DFT results

Within r²SCAN, MoVGe4 in Cmme (SL with (m, n) = (2, 2)) is found to have a mean interatomic distance between vanadium and its 10 nearest neighbouring atoms of 2.687 Å.